DFT results

| Compound | Case | Method | Zn–O interatomic distance (4 closest O neighbours) [Å] | Stretching force constant between zinc and each of its 4 nearest oxygen atoms [eV/Å²] |
|---|---|---|---|---|
| α-BeO | zinc atom occupying a beryllium lattice site, zero net charge | DFT-r2SCAN | 1.88 | 12.2 |